{"compound": "amorphous indium zinc oxide with an atomic In:Zn ratio of 2:1", "system": "O atom (bonded to 2 In and 1 Zn; 3.07 Å from the defect) at interstitial H (charge -1; as a hydroxyl; nearest metals Zn at 2.4 Å, Zn at 2.5 Å, In at 2.7 Å, In at 2.8 Å and In at 3.0 Å)", "method": "DFT (r2SCAN)", "remark": "not checked against measurements; a learned potential made the glass; metals trap two of the electrons, and in HSE06 such forms are almost never as stable as charge +1; includes a lasting rearrangement of the glass; without the cell's charged background, about 0.2 eV higher per unit of positive charge; with the core hole its sign may differ", "initial-state O 1s binding-energy shift (relative to its element's mean in the defect-free film) [eV]": -0.73, "initial-state O 1s binding-energy shift (relative to the same atom without the defect) [eV]": -0.03}
{"compound": "HfSiO4", "space_group": "I41/amd", "system": "Ni on Hf's site, net spin 2 μB at charge -2 and 1 μB at charge -3", "method": "DD-r²SCAN + one-dimensional multiphonon theory with HSE06 coupling", "remark": "the carrier changes its orbital on the way; the repulsion is overstated; such values missed their lab check badly, and real capture can be far faster", "direct multiphonon capture cross-section at 300 K (electron capture at charge -2) [cm²]": 2.2e-23}
{"compound": "bare TiN(100)", "system": "one impact of a neutral 5 eV H atom, incident along the normal, on a line that passes 1.08 Å from N at the top and 1.12 Å from Ti 0.2 Å below the top, slab at 0 K, depths below the host's highest atom, negative above it", "method": "r²SCAN molecular dynamics", "remark": "the total energy wasn't well conserved; one trajectory, not a mean; leaves out the loss to the electrons, which may be larger", "kinetic energy of the slab (at 0.3 fs) [eV]": 0.00, "kinetic energy of the slab (at 2.2 fs) [eV]": 0.01, "kinetic energy of the slab (at 4.1 fs) [eV]": 0.03, "kinetic energy of the slab (at 6 fs) [eV]": 0.06, "kinetic energy of the slab (at 8.7 fs) [eV]": 0.16, "kinetic energy of the slab (at 11.2 fs) [eV]": 0.43}
{"compound": "the reaction CHNCH* → CHNC* + H* on Pt(111)", "method": "harmonic transition-state theory on rev-vdW-DF2", "remark": "this method missed its lab check on barriers", "log10 of the forward rate constant in s⁻¹ (200 °C)": 5.0, "log10 of the forward rate constant in s⁻¹ (300 °C)": 6.5, "log10 of the forward rate constant in s⁻¹ (400 °C)": 7.5, "log10 of the backward rate constant in s⁻¹ (300 °C, per site at unit coverages)": 6.9}